* monoclinic WO3 [P21/c], Pd_W defect (site 1 of 2), substituted fraction x = 1/8: GGA-PBEsol lattice parameter along the a axis 7.552 Å, b-axis length 7.605 Å, c lattice constant 10.71 Å, doped-site bond distance d_avg, averaged over the 6 nearest neighbours 1.941 Å, volumetric strain based on volume per atom -0.398 %
* monoclinic Nb2Mo2S7Se [Pm], Sb_S defect (site 2 of 7), substituted fraction x = 1/14: r²SCAN+D3(BJ) lattice parameter along the a axis 5.655 Å, b-axis length 3.255 Å, c lattice constant 12.39 Å, doped-site bond distance d_avg, averaged over the 3 nearest neighbours 2.919 Å, volumetric strain based on volume per atom -0.008 %
* rhombohedral RuPdSi4 [R-3m]: r²SCAN lattice parameter along the a axis 4.028 Å, c lattice constant 19.67 Å
* tetragonal ScMnRuSi2 [I-4m2]: r²SCAN lattice parameter along the a axis 3.879 Å, c lattice constant 10.18 Å, density 5.574 g/cc, average distance from each atom to its closest neighbor 2.485 Å, shortest interatomic distance 2.344 Å
* monoclinic PbCdSn2Se4 [P2/m], Cl_Se defect (next to 1 Cd, 2 Pb and 3 Sn), substituted fraction x = 1/16: r²SCAN (remark: doubtful: the cells may differ in a second way, such as a distortion that only some of them made, so their differences needn't come from the stated change) lattice parameter along the a axis 7.362 Å, b-axis length 4.287 Å, c lattice constant 7.380 Å, doped-site bond distance d_avg, averaged over the 6 nearest neighbours 3.115 Å, volumetric strain based on volume per atom 2.076 %
* monoclinic AgGaSe2O8 [C2/m], vanadium-for-Se substitution, substituted fraction x = 1/8: r²SCAN lattice parameter along the a axis 8.210 Å, b-axis length 5.443 Å, c lattice constant 7.141 Å, doped-site bond distance d_avg, averaged over the 4 nearest neighbours 1.712 Å, volumetric strain based on volume per atom -0.046 %
* Ti2RhPtCu2Al2 [P-4m2]: r²SCAN lattice parameter along the a axis 4.294 Å, c lattice constant 6.095 Å
* ZrNbV2Ge2 [P4mm]: r²SCAN lattice parameter along the a axis 3.649 Å, c lattice constant 7.234 Å
* YbAs [Fm-3m], La substituting for Yb, 1 in 16: r²SCAN (remark: doubtful) lattice parameter along the a axis 5.807 Å, doped-site bond distance d_avg, averaged over the 6 nearest neighbours 2.984 Å
* tetragonal WGe2 [I4/mmm], Ru_W defect, substituted fraction x = 1/9: r²SCAN lattice parameter along the a axis 3.318 Å, c lattice constant 8.196 Å, doped-site bond distance d_avg, averaged over the 10 nearest neighbours 2.720 Å, volumetric strain based on volume per atom -0.198 %
* cubic ZrPdNiSn [F-43m], Nb_Zr defect, substituted fraction x = 1/8: r²SCAN lattice parameter along the a axis 6.438 Å, doped-site bond distance d_avg, averaged over the 8 nearest neighbours 2.667 Å, volumetric strain based on volume per atom -0.373 %
* hexagonal Ca6NiSb2 [P-62m], As_Sb defect, substituted fraction x = 1/12: r²SCAN lattice parameter along the a axis 8.269 Å, c lattice constant 4.464 Å, doped-site bond distance d_avg, averaged over the 9 nearest neighbours 3.226 Å, volumetric strain based on volume per atom -0.848 %